Q: What does r²SCAN give for calcium selenate (Cmce)?
A: The minimum selenium–oxygen bond distance d_min is 1.64 angstrom and the minimum calcium–oxygen bond distance d_min is 2.37 angstrom.

Q: What does r2SCAN+U give for AlFeSr₂O₆ (P4/mmm)?
A: The minimum iron–oxygen bond distance d_min is 1.85 angstrom, the minimum aluminum–oxygen bond distance d_min is 1.91 angstrom and the minimum strontium–oxygen bond distance d_min is 2.68 angstrom.

Q: What does r²SCAN give for PtBa₃O₄ (I4/mmm)?
A: The minimum platinum–oxygen bond distance d_min is 2.04 angstrom and the minimum barium–oxygen bond distance d_min is 2.48 angstrom.

Q: What does r2SCAN+rVV10 give for Mg3Si2O5(OH)4 (P31m)?
A: The minimum hydrogen–oxygen bond distance d_min is 0.96 angstrom, the minimum silicon–oxygen bond distance d_min is 1.59 angstrom and the minimum magnesium–oxygen bond distance d_min is 2.01 angstrom.